DFT results

Calculations on orthorhombic Gd₇YO₁₂ in #24 (for T = 300 K) with r2SCAN yield a lattice thermal conductivity within one 100 nm grain (a) of 4.3 W/(m K), a lattice thermal conductivity within one 100 nm grain (b) of 4.3 W/(m K) and a lattice thermal conductivity within one 100 nm grain (c) of 4.2 W/(m K). Calculations on tetragonal ordered CuIn₀.₅Al₀.₅S₂ in #82 (for T = 300 K) with r2SCAN yield a lattice thermal conductivity within one 100 nm grain (a) of 2.6 W/(m K), a lattice thermal conductivity within one 100 nm grain (b) of 2.6 W/(m K) and a lattice thermal conductivity within one 100 nm grain (c) of 2.4 W/(m K). With r2SCAN, we obtain for beta-pentalithium aluminate (for T = 600 K) a lattice thermal conductivity within one 100 nm grain (a) of 4.3 W/(m K), a lattice thermal conductivity within one 100 nm grain (b) of 3.8 W/(m K) and a lattice thermal conductivity within one 100 nm grain (c) of 3.7 W/(m K). With r2SCAN+rVV10, we obtain for tetragonal TmOI (thulium oxide iodide) in #129 (for T = 600 K) a lattice thermal conductivity within one 100 nm grain (a) of 3.5 W/(m K), a lattice thermal conductivity within one 100 nm grain (b) of 3.5 W/(m K) and a lattice thermal conductivity within one 100 nm grain (c) of 0.27 W/(m K). With r2SCAN+rVV10, we obtain for orthorhombic K₂PdSe₂ in #71 (for T = 300 K) a lattice thermal conductivity within one 100 nm grain (a) of 3.9 W/(m K), a lattice thermal conductivity within one 100 nm grain (b) of 1.3 W/(m K) and a lattice thermal conductivity within one 100 nm grain (c) of 1.1 W/(m K). With r2SCAN+rVV10, we obtain for trigonal Ba₂SrSb₂ in #164 (for T = 300 K) a lattice thermal conductivity within one 100 nm grain (a) of 0.80 W/(m K), a lattice thermal conductivity within one 100 nm grain (b) of 0.80 W/(m K) and a lattice thermal conductivity within one 100 nm grain (c) of 0.85 W/(m K). With r2SCAN+U, we obtain for MnAlO3 in P-1 (at 300 K) a lattice thermal conductivity within one 100 nm grain (a) of 12 W/(m K), a lattice thermal conductivity within one 100 nm grain (b) of 11 W/(m K) and a lattice thermal conductivity within one 100 nm grain (c) of 12 W/(m K). With r2SCAN+U, we obtain for monoclinic Ba₂FeAs₂O₆ in #12 (for T = 300 K) a lattice thermal conductivity within one 100 nm grain (a) of 1.9 W/(m K), a lattice thermal conductivity within one 100 nm grain (b) of 1.6 W/(m K) and a lattice thermal conductivity within one 100 nm grain (c) of 0.77 W/(m K).